Calculated properties

| crystal | case | functional | remark | transition-state energy (relative to the separated reactants) [eV] | activation barrier (from the adsorbed state) [eV] | shift of the transition-state energy by the inhibitor (inhibited less uninhibited surface, each at its best site) [eV] |
|---|---|---|---|---|---|---|
| amorphous SiO2 with 4.1 OH/nm² | reaction Mo(CO)6 → Mo(CO)5* + CO at a full inhibitor layer of HCOOH (bound by HCOOH + OH* → CHO2* + H2O; 4.1 per nm²), in-plane cell area 1.45 nm² | HSE06-D3(BJ)//r2SCAN+rVV10 | not checked against measurements; an unconfirmed saddle; one patch of a glass that a learned potential made; the slab has a lower form | 0.85 | 1.45 | 0.60 |